uncoated hexagonal La2O3 (0001), ordered monolayer of the alcohol C10H5F17O (R-OH → RO* + H*, R = 1H,1H,2H,2H-perfluorodecyl, H* on a surface anion), 2-molecule cell, 3.74 molecules/nm² / rev-vdW-DF2 (remark: this kind of calculation missed its lab check; such tilts were far too large; includes a rearrangement of the surface) / average tail tilt angle from the surface normal: 29 °
adsorbate-free GaN(10-10), ordered monolayer of the sulfonic acid C10H5F17O3S (R-SO3H → RSO3* + H*, R = 1H,1H,2H,2H-perfluorodecyl, H* on a surface anion), 2-molecule cell, 2.43 molecules/nm² / rev-vdW-DF2 (remark: this kind of calculation missed its lab check; such tilts were far too large) / average tail tilt angle from the surface normal: 52 °
adsorbate-free RuAl(110), ordered monolayer of the phosphonic acid C11H23O3P (R-PO(OH)2 → RPO3H* + ½ H2, R = undec-10-enyl), 2-molecule cell, 3.19 molecules/nm² / rev-vdW-DF2 (remark: this kind of calculation missed its lab check; r2SCAN+rVV10's magnetism here may be an artefact; such tilts were far too large) / average tail tilt angle from the surface normal: 58.5 °
bare Nb(110), ordered monolayer of the amine C8H19N (R-NH2 → RNH2*, R = octyl), 5.21 molecules per nm², 2 per cell / rev-vdW-DF2 (remark: this kind of calculation missed its lab check; such tilts were far too large) / average tail tilt angle from the surface normal: 24.5 °